DFT results

amorphous Nb2O5, one Ar atom, at one cell's lowest site, centred 2.73 Å from the nearest atom of the undisturbed glass, closest contact Ar to O 2.88 Å, at rest; r2SCAN+rVV10 (remark: a learned potential made the glass); QTAIM charge of Ar 0.00 e; maximum atomic displacement of the glass 0.18 angstrom; strain energy stored in the glass 0.07 eV
Si$_2$ON$_2$ (Cmc2$_1$, #36), Ti-for-Si substitution; DD-RSH-CAM (remark: this method missed its lab check on levels); ZPL energy for hole capture by the -1 charge state 5.01 eV; d$_{FC}$ (hole capture, initial charge state -1) 1.07 eV; mean energy of the phonons coupled to hole capture by a centre of charge -1 108 meV; Huang–Rhys factor S (lower bound, hole capture, q = -1) 10.0; classical hole capture barrier (q = -1) 3.61 eV; emission peak energy for radiative hole capture in charge state -1 3.94 eV
amorphous In-Ga oxide (In:Ga = 2:1), O atom (bonded to 3 In and 1 Ga; to 2 In and 1 Ga without the defect; 2.54 Å from the defect) at an O vacancy holding two H (charge 0; as two H on metals; the missing O was bonded to 3 In and 1 Ga; nearest metals Ga at 1.9 Å, In at 2.2 Å, In at 2.3 Å, In at 2.5 Å and In at 3.4 Å); HSE06 on r2SCAN geometries (remark: such values missed their lab check; a learned potential made the glass); ¹⁷O QCC (C_Q) 2.97 MHz
amorphous InGaZnO$_4$ generated with a cooling rate of 3 K/ps, O atom (neighbours Zn at 1.86 Å (which has 4 O), In at 2.06 Å (6 O), In at 2.09 Å (6 O)), melt-quench model no. 1, without defects, 1 eV smearing, energy calibration from the experimental ZnO peak position; LAK with a full core hole on r2SCAN geometries (remark: such values missed their lab check; a learned potential made the glass); O K-edge absorption threshold (taken at a cross-section of 0.25 Mb) 531.61 eV; O K-edge absorption centroid position in the 528–548 eV window 538.68 eV; 1st peak energy in O K-XANES (of 4 peaks) 533.5 eV; photon energy of O K-edge absorption peak 2 of 4 539.6 eV; O K-edge XAS peak energy E$_{peak}$ (3rd of 4) 542.7 eV; O K-edge XAS peak position (4th of 4 peaks) 544.8 eV